Computed values

r2SCAN run on Be4SeS3 (Pmn21), (010) surface finished: specific surface energy = 0.58 J/m²
r2SCAN+rVV10 run on Mg2CdTe3 (P42/mmc), (2 1 1) surface plane finished: specific surface energy = 0.26 J/m²
r2SCAN run on Zr16Nb3N19 (R-3) finished: volume per atom = 11.8 Å³/atom
r2SCAN+rVV10 run on Ag3TaTe2Se2 (F-43m), (3 1 1) surface plane (remark: may be polar) finished: specific surface energy = 0.54 J/m²
r2SCAN+rVV10 run on RaNbO3 (Pm-3m) finished: magnetic moment = 0.00 μB/atom
r2SCAN run on Rb3Ni2Se4 (C2) finished: theoretical energy gap = 0.00 eV
PBEsol run on TiTaB3 (Cmcm), (101) surface finished: electron work function = 4.31 eV
r2SCAN run on NaTaO3 (sodium tantalate) (R-3c) finished: magnetic moment = 0.00 μB/atom
r2SCAN run on TbBeP (P63/mmc), (10-12) surface plane finished: specific surface energy = 1.34 J/m²
RPBE run on Mn3Rh4PdAgIn3 (I-4m2), (0 0 1) surface plane finished: DFT-RPBE adsorption energy E_ads of O = 1.00 eV, ΔE_CO* (RPBE) = -0.77 eV, ΔE(*O) − ΔE(*CO) (GGA-RPBE) = 1.77 eV
r2SCAN run on Y6HfTcSi8O28 (P1), (0 0 1) surface plane (remark: may be polar) finished: specific surface energy = 1.10 J/m²
r2SCAN run on Th8Au9In7 (F-43m) finished: D_calc = 11.31 g/cc, E_hull (compound itself excluded from the hull) = 36 meV/atom, cohesive energy per atom = 4.66 eV/atom, DOS at the Fermi level = 0.69 per eV per atom
r2SCAN+rVV10 run on Cs2SnSe2S (C2/m) finished: modulus of rigidity (G) = 5 GPa, E = 15 GPa
HSE06 run on HfSnO4 (Pmmm) finished: theoretical energy gap = 3.31 eV
r2SCAN run on Ba13W10O39 (R-3m) finished: volume per atom = 14.1 Å³/atom
r2SCAN+rVV10 run on Pb26BeS27 (R3m), no spin finished: theoretical energy gap = 0.78 eV